Simulation summary

Q: What does r2SCAN give for LaLuY₂O₆ (Pm)?
A: The calculated min. direct gap is 4.516 eV.